First-principles data

compound & space group & system & method & remark & result & experimental value \\
\hline
Y$_{2}$O$_{3}$ & R$\bar{3}$c, rhombohedral & (0001) face, 10.1 Å thick film & HSE06@PBE & - & electron affinity 0.99 eV & Y2O3 (Ia-3): electron affinity = 1.84 eV \\
Zn2SSe & R3m & (11-20) surface, 5.9 Å film & MACE-MPA-0 (machine-learned potential) & - & surface energy 0.38 J/m2 & - \\
Hf$_{3}$CN$_{2}$ & P6$_{3}$22, hexagonal & substitutional Se on the N site (Se$_{\mathrm{N}}$) (site 1 of 2), 25% Se doping & r2SCAN & - & density of states within about 0.4 eV of the Fermi level 0.213 states/eV per atom & - \\
SnBi2Se3 & Immm & - & SCAN & doubtful: it includes the strain energy of another functional's geometry & formation energy -0.16 eV/atom & - \\
HfScN$_{2}$ & P4/mmm, tetragonal & - & WC & - & calculated band gap 0.00 eV & - \\
rock-salt YO & - & (001) face, 14.5 Å thick film & PBE & - & surface energy 0.72 J/m2 & - \\
In$_{8}$P$_{3}$As$_{2}$Sb$_{3}$ & Pm, monoclinic & - & PET-OMAD-S (machine-learned potential) & - & volume 29.3 Å³/atom & - \\
NaTaO3 & R-3 & - & PBE & doubtful & electron effective mass 2.02 m_e & - \\
MgSiO$_{3}$ & C2/m, monoclinic & (001) face, 5.6 Å thick film & r2SCAN & - & ionization potential 6.66 eV & - \\
Pt2Bi3Sb & R-3 & (0001) surface, 7.9 Å film & PBE & - & density of states within about 0.2 eV of the Fermi level 0.477 states/eV per atom & - \\
Nb$_{2}$AsP & P1, triclinic & substitutional Mo on the Nb site (Mo$_{\mathrm{Nb}}$) (site 2 of 4), on 1 of 12 sublattice sites & AM05 & doubtful: it includes the strain energy of another functional's geometry & substitution energy 0.85 eV & - \\
rhombohedral Sb$_{2}$Se$_{3}$ & R$\bar{3}$m, rhombohedral & 2D slab, 1-layer & r2SCAN+rVV10 & - & electron affinity 4.78 eV & Sb2Se3 (Pnma): electron affinity = 4.15 eV \\